Calculated properties

- GaSb: r2SCAN Vickers hardness (empirical estimate) 4.812 GPa, longitudinal speed of sound in a polycrystal 4.144 km/s, transverse speed of sound in a polycrystal 2.406 km/s, elastic Debye temperature 259.1 K; vs measured: Knoop hardness = 448 kgf/mm² (zincblende, 300 K), longitudinal speed of sound = 4.26 km/s (298 K), transverse speed of sound = 2.52 km/s, Debye temperature = 265 K (bulk value)
- AlSb: PBE+D3(BJ) Vickers hardness (empirical estimate) 4.453 GPa, longitudinal speed of sound in a polycrystal 4.697 km/s, transverse speed of sound in a polycrystal 2.632 km/s, elastic Debye temperature 283.8 K; vs measured: Knoop hardness = 4 GPa, longitudinal speed of sound = 4.91 km/s, transverse speed of sound = 2.84 km/s, Debye temperature = 292 K